Simulation summary

We ran r2SCAN+rVV10 on C2H9NO6P2 (space group P-1) and found that its density of states effective mass of holes is 4.8 m₀, its effective density of states in the valence band at 300 K is 2.6e+20 per cm³ and its energy spacing of the two uppermost valence bands is 0.01 eV. We ran r2SCAN+rVV10 on MnH2S2 (space group C2/m) and found that its density of states effective mass of holes is 1.7 m₀, its effective density of states in the valence band at 300 K is 5.6e+19 per cm³ and its VB1–VB2 splitting in the spin channel of the VBM is 0.02 eV. We ran r2SCAN+rVV10 on Si2O3(OH)2 (space group C2) and found that its density of states effective mass of holes is 9.8 m₀, its effective density of states in the valence band at 300 K is 7.8e+20 per cm³ and its energy spacing of the two uppermost valence bands is 0.04 eV. When C4H12AlLi (space group P21/c) is calculated with r2SCAN+rVV10, the density of states effective mass of holes is 15 m₀, the effective density of states in the valence band at 300 K is 1.5e+21 per cm³ and the energy spacing of the two uppermost valence bands is 0.00 eV. We ran r2SCAN+rVV10 on Ag2PuBr8 (space group C2/m) and found that its density of states effective mass of holes is 3.0 m₀, its effective density of states in the valence band at 300 K is 1.3e+20 per cm³ and its VB1–VB2 splitting in the spin channel of the VBM is 0.00 eV. We ran r2SCAN+rVV10 on Bi3AsS3 (space group P21/m) and found that its density of states effective mass of holes is 0.47 m₀, its effective density of states in the valence band at 300 K is 8e+18 per cm³ and its energy spacing of the two uppermost valence bands is 0.15 eV. We ran r2SCAN+rVV10 on TbDyI6 (space group C2) and found that its density of states effective mass of holes is 2.5 m₀, its effective density of states in the valence band at 300 K is 9.9e+19 per cm³ and its energy spacing of the two uppermost valence bands is 0.00 eV. We ran r2SCAN+U+rVV10 on Li2CeMnCl8 (space group P2/m) and found that its density of states effective mass of holes is 5.9 m₀, its effective density of states in the valence band at 300 K is 3.6e+20 per cm³, its VB1–VB2 splitting in the spin channel of the VBM is 0.60 eV and its absolute VBM↑–VBM↓ separation is 0.79 eV. We ran r2SCAN+rVV10 on Sc(NO3)3 (space group P21/c) and found that its density of states effective mass of holes is 8.2 m₀, its effective density of states in the valence band at 300 K is 5.9e+20 per cm³ and its energy spacing of the two uppermost valence bands is 0.00 eV. We ran r2SCAN+rVV10 on TlHS4 (space group P-1) and found that its density of states effective mass of holes is 3.0 m₀, its effective density of states in the valence band at 300 K is 1.3e+20 per cm³ and its energy spacing of the two uppermost valence bands is 0.30 eV. We ran r2SCAN+rVV10 on Sb(TeO3)Cl (space group Pnma) and found that its density of states effective mass of holes is 3.6 m₀, its effective density of states in the valence band at 300 K is 1.7e+20 per cm³ and its energy spacing of the two uppermost valence bands is 0.00 eV. We ran r2SCAN+rVV10 on C5H9CdClN2S3 (space group P-1) and found that its density of states effective mass of holes is 5.8 m₀, its effective density of states in the valence band at 300 K is 3.5e+20 per cm³ and its energy spacing of the two uppermost valence bands is 0.03 eV. When MoO3 (space group Cmcm) is calculated with r2SCAN+rVV10, the density of states effective mass of holes is 5.8 m₀, the effective density of states in the valence band at 300 K is 3.5e+20 per cm³ and the energy spacing of the two uppermost valence bands is 0.00 eV. We ran r2SCAN+U+rVV10 on Ni2CoBr6 (space group C2/m) and found that its density of states effective mass of holes is 5.5 m₀, its effective density of states in the valence band at 300 K is 3.3e+20 per cm³ and its VB1–VB2 splitting in the spin channel of the VBM is 0.00 eV. When SnGeSe2 (space group Pmc21) is calculated with r2SCAN+rVV10, the density of states effective mass of holes is 1.3 m₀, the effective density of states in the valence band at 300 K is 3.9e+19 per cm³ and the energy spacing of the two uppermost valence bands is 0.09 eV. When ZnAs2F8 (space group C2/c) is calculated with r2SCAN+rVV10, the density of states effective mass of holes is 11 m₀, the effective density of states in the valence band at 300 K is 9.4e+20 per cm³ and the energy spacing of the two uppermost valence bands is 0.00 eV. When MnSn2(BO3)2 (space group C2/m) is calculated with r2SCAN+U+rVV10, the density of states effective mass of holes is 5.8 m₀, the effective density of states in the valence band at 300 K is 3.5e+20 per cm³ and the VB1–VB2 splitting in the spin channel of the VBM is 0.03 eV. We ran r2SCAN+rVV10 on bismuth oxyselenide (space group C2/c) and found that its density of states effective mass of holes is 3.1 m₀, its effective density of states in the valence band at 300 K is 1.4e+20 per cm³ and its energy spacing of the two uppermost valence bands is 0.15 eV. We ran r²SCAN on VO(AsO4) (space group P21/c) and found that its density of states effective mass of holes is 20 m₀, its effective density of states in the valence band at 300 K is 2.2e+21 per cm³ and its energy spacing of the two uppermost valence bands is 0.00 eV. We ran r2SCAN+rVV10 on Re2SeS3 (space group P-1) and found that its density of states effective mass of holes is 2.3 m₀, its effective density of states in the valence band at 300 K is 8.7e+19 per cm³ and its energy spacing of the two uppermost valence bands is 0.14 eV. We ran r2SCAN+rVV10 on PtGeO4 (space group C2/m) and found that its density of states effective mass of holes is 5.0 m₀, its effective density of states in the valence band at 300 K is 2.8e+20 per cm³ and its energy spacing of the two uppermost valence bands is 0.43 eV. We ran r2SCAN+rVV10 on Tl2TiI4Cl2 (space group C2/m) and found that its density of states effective mass of holes is 2.2 m₀, its effective density of states in the valence band at 300 K is 8.4e+19 per cm³ and its energy spacing of the two uppermost valence bands is 0.21 eV. When CdGa2I2Br2 (space group C2/m) is calculated with r2SCAN+rVV10, the density of states effective mass of holes is 2.6 m₀, the effective density of states in the valence band at 300 K is 1.1e+20 per cm³ and the energy spacing of the two uppermost valence bands is 0.06 eV. When Tl2H2S (space group C2/m) is calculated with r2SCAN+rVV10, the density of states effective mass of holes is 3.2 m₀, the effective density of states in the valence band at 300 K is 1.4e+20 per cm³ and the energy spacing of the two uppermost valence bands is 0.57 eV.